Benchmark for Er3CuGeS7 (P63)

Density. Calculations give 5.96 g/cm³ with DFT (r2SCAN) and 6.06 g/cm³ with r²SCAN+rVV10. Experiment gives 6.0248 g/cm³ (hexagonal, calculated from X-ray cell).